Calculated properties

HSE06 hybrid DFT predicts that a vacant oxygen site neighboring a silicon atom occupying a hafnium lattice site in polar orthorhombic hafnium oxide (Pca21, no. 29) (-3 charge state, spin-1/2, at the O site with 3 Hf neighbors at an average distance of 2.10 Å, near-C1 symmetry) (remark: the electron may be partly the host's own) has a total hafnium spin population of 0.48 electrons, a total oxygen spin population of 0.25 electrons and a total silicon spin population of 0.27 electrons.
BEEF-vdW on rescaled rev-vdW-DF2 geometries gives inward diffusion of P at the Si-terminated tetragonal MoSi2(112) surface (1.2 P atoms/nm², from its most stable site up to 2.15 Å deep to that 2.15 to 4.3 Å deep) (remark: not checked against measurements; a host atom moved far off its site; metastable, as a structure with a displaced host atom lies over 1 eV lower; the saddle leads to a state with a displaced host atom; not the effective barrier, as the route passes a lower minimum that would trap the atom) a transition-state energy relative to the initial state, excluding zero-point energy of 1.63 eV.
rev-vdW-DF2 gives the cyclo[CH(SiH)CHCHCHCH](ad) → C5H5(ad) + SiH(ad) reaction on the Si termination of HfSi(210) (unit cell with b < c < a) (remark: this method missed its lab check) a barrier height from the adsorbed reactant to the transition state of 0.55 eV.
PBEsol on r2SCAN+rVV10 geometries predicts that a shorted capacitor of wurtzite Al0.67Sc0.33N (0001) on Pt(111) and under Hf-ended HfN(111) (8 cation planes thick, ordered alloy with zigzag chains of the rarer cation, fcc Pt and rock-salt HfN strained to fit the film, abrupt single-domain model, polarized away from the top interface) (remark: the same calculation in HSE06 missed its lab check) has an electron Schottky barrier height with polarization pointing away from the interface of 0.70 eV, a conduction-band offset from the electrode Fermi level (P toward the interface) of 1.93 eV, a hole Schottky barrier height with polarization pointing away from the interface of 2.21 eV and a depth of the valence-band maximum below the electrode Fermi level (P toward the interface) of 0.98 eV.
rev-vdW-DF2 predicts that an ordered monolayer of C6H6O (R-OH → RO* + ½ H2, R = phenyl) on bare Rh(111) substrate (molecules packed at 4.02 per nm², 2 to a cell) (remark: this kind of calculation missed its lab check; such tilts were far too large; a ring has leant over, and binds through its carbons) has a mean polar angle of the tail axes w.r.t. the surface normal of 59.5 deg.
B3LYP-D4/C-PCM gives the first transition state in the aqueous cleavage of the Hf-O bond of HfF3-OHf(OH)3 (a cluster model of HfO2) by H2O2 (keeping its O-O bond) (3 further explicit waters, etchant at 1 mol/L, a path on which the metal first binds the new group; at this point: Hf-O forms) a Hf-O bond distance (bond to the leaving group) of 2.148 Å, an imaginary frequency magnitude of 73 cm-1, an incipient Hf–O bond length of 3.538 Å and a bond angle between the attacking and departing groups of 77 deg.
B2GP-PLYP-D3(BJ)//ωB97X-D3(BJ) predicts that the gas-phase dissociative electron attachment e⁻ + BMe2(NiPr2) → BMe2⁻ + NiPr2 (remark: not checked against measurements) has a 0 K thermochemical threshold energy of 5.10 eV.
RPBE//rev-vdW-DF2 gives the reaction N2H4* → NH2NH* + H* on Mo(321) precovered with 1.2 C6H6 per nm² (1.67 nm² cell) (remark: any barrier to entering the layer is left out) an ETS − E(gas-phase reactant) of -0.36 eV.
HSE06 on r2SCAN geometries gives an O atom (bonded to 3 Ga; 3.10 Å from the defect) at interstitial H (charge +1; as a hydroxyl; nearest metals Ga at 2.3 Å, Ga at 2.5 Å, In at 2.7 Å, In at 2.8 Å and Ga at 3.3 Å) in amorphous In-Ga oxide (In:Ga = 1:1) (remark: such values missed their lab check; a learned potential made the glass; includes a lasting rearrangement of the glass) a ¹⁷O NMR quadrupolar coupling parameter C_Q of 5.34 MHz.
rev-vdW-DF2//r2SCAN+rVV10 predicts that the etch step (*N)2(*NH)Si(OH) + HF(g) + H2O(g) → (*N)(*NH)SiF(OH) + *NH + H2O(g) (HF breaking the Si-N back bond (to *N), with H2O as the proton's relay) on OH/NH-terminated β-Si3N4(0001) (6.0 OH/nm², 6.0 NH/nm²) (cell area 1.50 nm²) (remark: r2SCAN+rVV10 missed its lab check on barriers; a higher saddle may lie on the way; the saddle covers only a later part of the step; the saddle covers only part of the step; the surface is metastable, as it has a lower form) has a reverse activation energy relative to the adsorbed products of 0.49 eV.
PBEsol at r2SCAN's lattice predicts that interstitial oxygen neighboring a tin atom occupying an indium lattice site in bixbyite indium oxide (Ia-3, no. 206) (charge +1, C1 symmetry, local vibrational mode: the only one found about its light atoms, mainly a stretch of O-O) (remark: its lab check passed, but had no case like this) has a harmonic vibrational frequency of 920 cm-1.
rev-vdW-DF2 predicts that H2 on Ru(10-15) with 1.8 chd nm⁻² preadsorbed (1.69 nm² cell, chd: 1,3-cyclohexadiene) (remark: an adsorbed state may be short-lived; it may split as it lands) has a net adsorbate charge (Bader partitioning of the electron density) of -0.12 e, a change in surface work function after adsorption of -0.03 eV and a highest unscaled harmonic adsorbate frequency ω_max of 2096 cm-1.
HSE06 hybrid DFT gives nitrogen at a substitutional site neighboring magnesium at a substitutional site in C (carbon) (Fd-3m, no. 227) (ground-state configuration in each charge state) a formation energy relative to the unstrained crystal at -1.5% hydrostatic volume strain, charge +1, Fermi energy at the valence band edge of 434 meV, a formation energy relative to the unstrained crystal at +1.5% hydrostatic volume strain, charge +1, Fermi energy at the valence band edge of -427 meV, a formation energy shift for q = +1 at EF = EV under -2% in-plane biaxial strain on (001), energetically preferred orientation of 1112 meV, a formation energy shift for q = +1 at EF = EV under +2% in-plane biaxial strain on (001), energetically preferred orientation of -791 meV, a change in defect formation energy at -1% strain under uniaxial stress along [110] for charge state +1, most favorable orientation, Fermi level at the VBM of 258 meV and a change in defect formation energy at +1% strain under uniaxial stress along [110] for charge state +1, most favorable orientation, Fermi level at the VBM of -226 meV.
rev-vdW-DF2 gives the band of the rock of CH3 bonded to N (the 2nd highest in wavenumber of 3 such; one mode per cell) at the reacting site before the step NMe2* + H* → HNMe2 (earlier: HNMe2 dissociates at a bond to H) on adsorbate-free Ir(111) (1.0 nm² surface cell) (remark: such values missed their lab check in r2SCAN+rVV10) a harmonic frequency of 1095 cm-1.
ωB97M-V/SMD//B3LYP-D4 predicts that the fourth transition state in the aqueous cleavage of the Si-O bond of Si(CH3)2(OH)-OH (a cluster model of a low-k organosilicate) by water (3 further explicit waters, in pure water, associative path; at this point: Si-O breaks and 3 H transfers) has a Wiberg bond index (WBI) for the Si-O bond to the departing group of 0.48, an intrinsic atomic orbital (IAO) charge on the Si center of 1.66 e and an IAO atomic charge on the departing O atom of -0.88 e.
binary-encounter-Bethe (BEB) theory on G0W0 levels//ωB97X-D3(BJ) gives gaseous AlHF2 (name: difluorohydridoaluminium) (remark: not checked against measurements) an electron kinetic energy at the ionisation cross-section peak (E_peak) of 98 eV.
PBEsol ΔSCF on r2SCAN geometries gives an O atom (bonded to 3 Hf at 2.01 to 2.12 Å; 2.9 Å from the defect's centre; 3.4 Å into the monoclinic HfO2(001) from the electrode's outer plane) at N on O's site (1.7 Å into the monoclinic HfO2(001) from the electrode's outer plane) in a stack of (001)-oriented monoclinic HfO2 between (001)-oriented Ti3AlC electrodes (remark: atoms' shifts narrowly missed their lab check; one small model of the interface; atoms move off their sites; the stack's own moments are left out; the oxide's binding energies are probably too high) an O 1s BE (vs. EF, calibrated to one measured line) of 531.24 eV.
r2SCAN meta-GGA gives an O atom (bonded to 2 Ga and 1 Zn; 3.04 Å from the defect) at an O vacancy with one H 2.1 Å away (charge -1; as H on metal; the missing O was bonded to 3 Ga; the metals nearest to the vacant site are Ga at 1.5 Å, Ga at 1.7 Å, Ga at 2.5 Å, Ga at 3.5 Å and Zn at 3.5 Å) in amorphous gallium-zinc oxide (5:1 Ga:Zn) (remark: such values missed their lab check; a learned potential made the glass; metals trap two of the electrons) a ¹⁷O NMR quadrupolar coupling parameter C_Q of 4.62 MHz and a ηQ of 0.42.
ωB97M-V//ωB97X-D3(BJ) predicts that the gas-phase dissociative electron attachment e⁻ + Ni(OH)(iPr-amd) → Ni(OH)⁻ + iPr-amd (iPr-amd: N,N'-diisopropylacetamidinato) (remark: not checked against measurements; a ground state's spin is unsure) has a 0 K thermochemical threshold energy of 2.75 eV.
harmonic transition-state theory on optB88-vdW//rev-vdW-DF2 gives the elementary step SiH2I2* → SiH2I* + I* on δ-phase Ni2Si(100) in the b < a < c axis setting (Ni termination) with Cl pre-adsorbed at 5.7 per nm² (supercell area of 1.05 nm²) (remark: the same calculation in rev-vdW-DF2 missed its lab check on clean surfaces' barriers; an adsorbed state may be short-lived; it may split as it lands) a log10(k1/s⁻¹), forward step, T = 200 °C of 8.0, a log10(k1/s⁻¹), forward step, T = 300 °C of 8.7 and a log10(k1/s⁻¹), forward step, T = 400 °C of 9.2.
ωB97X-D3(BJ) predicts that the gas-phase ligand exchange SiH(N(CH3)2)3 + Zn(C2H5)2 → SiH(CH2CH3)(N(CH3)2)2 + Zn(N(CH3)2)(C2H5) has a Si-C bond length in the first product (bond formed by the reaction) of 1.87 Å, a Si–C Mayer bond order in the first product (new bond) of 1.07, a q_Si (Hirshfeld, product 1) of 0.40 e, a r(Zn–N) for the bond formed in the second product of 1.82 Å, a Mayer bond order of the second product's new zinc–nitrogen bond of 0.98 and a q_Hirshfeld(Zn) in product 2 of 0.50 e.
DD-PBE0 on HSE06 geometries gives Nb on Zr's site next to Sc on Zr's site in monoclinic ZrO2 (P21/c) (charge -1, spin 1/2, about C1 symmetry, nucleus: Sc with 7 O at 2.07 to 2.32 Å, part of the defect, 3.87 Å from the atom with the most spin) a N↑ − N↓ in the atom's Voronoi cell of 0.004 electrons.
HISS gives H interstitial near the interface between HfO2 and In-terminated InAs(001) (7.1 Å into the InAs from interface 2, the lower cation-terminated (001) face of InAs against HfO2, bonded to 1 As at charge +1, bonded to 1 In at charge -1) (remark: one site in one model; a metastable level in HSE06; its depth differs with its charge; the same calculation in HSE06 missed its lab check) a 0/-1 CTL relative to the InAs VBM of 0.55 eV.
rev-vdW-DF2 gives adsorbed layer of N atoms on Al-terminated Ni2Al3(10-11) (supercell area of 1.21 nm²) (remark: not checked against measurements) an integral formation energy per adsorbate at 0.8 nm⁻², referred to gaseous N2 of -2.11 eV, an integral formation energy per adsorbate at 2.5 nm⁻², referred to gaseous N2 of -2.05 eV, an integral formation energy per adsorbate at 4.1 nm⁻², referred to gaseous N2 of -1.96 eV and an integral formation energy per adsorbate at 12.4 nm⁻², referred to gaseous N2 of -1.39 eV.